First-principles data

crystal	space group	experiment	functional	result
Mg2CoSe3	P4/nmm	-	r2SCAN+rVV10	V/N 20 A^3/atom
In₃MoO₆	Ia3̄, no. 206	-	r2SCAN+U	mass per unit volume 6.89 g/cm3; energy relative to competing phases -10 meV/atom
SrW₅Si₃	P4mm, no. 99	-	DFT (r2SCAN)	V/N 17 A^3/atom
PdHf₂O₆	P3̄1c, no. 163	-	DFT (r2SCAN)	E_f -2.6 eV/atom
BiV₃O₆	P6₃/mcm, no. 193	-	r2SCAN+U+rVV10	mass per unit volume 6.53 g/cm3; energy relative to competing phases 218 meV/atom
LaSbTe₃	P2₁/m, no. 11	-	r2SCAN+rVV10	total magnetic moment per atom 0.0 μB per atom
AuTe₂Cl	Cmcm, no. 63	-	r2SCAN+rVV10	computed electronic band gap 0.0 eV
Sr₂CaPbO	P4/mmm, no. 123	-	DFT (r2SCAN)	modulus of rigidity 41 GPa; Young's modulus of elasticity 97 GPa
MgB₄ON₄	P3m1, no. 156	-	hybrid DFT (HSE06)	computed Eg (direct) 6.89 eV
MoFeC	Fdd2	-	DFT (r2SCAN)	V/N 11 A^3/atom
(011)-oriented TaNb₇Mn₁₆Sn₈ surface	Pmm2, no. 25	-	DFT (r2SCAN)	specific surface energy 1.1 J/m^2
CoP (cobalt monophosphide)	Pnma, no. 62	-	DFT (r2SCAN)	modulus of rigidity 118 GPa; Young's modulus of elasticity 296 GPa
NiFe2O4	Pmma	NiFe2O4 (Fd-3m): Young's modulus = 180 GPa; NiFe2O4 (trevorite, Fd-3m): shear modulus = 71.3 GPa (ultrasonic)	r2SCAN+U	modulus of rigidity 74 GPa; Young's modulus of elasticity 197 GPa
Co3Bi	P21/c	-	r2SCAN+rVV10	mass per unit volume 9.66 g/cm3; energy relative to competing phases 43 meV/atom; cohesive energy of the solid 4.34 eV/atom; electronic density of states at the Fermi level N(EF) 0.53 per eV per atom
CuMoS₂	P2/c, no. 13	-	r2SCAN+rVV10	largest site-resolved magnetic moment 1.09 μB; saturation magnetization 0.00 T; E(lowest non-FM order) − E(FM) -113 meV per magnetic atom
RbTiCdAs₂	Imma, no. 74	-	DFT (r2SCAN)	mass per unit volume 4.78 g/cm3; energy relative to competing phases 84 meV/atom; cohesive energy of the solid 3.11 eV/atom; electronic density of states at the Fermi level N(EF) 0.22 per eV per atom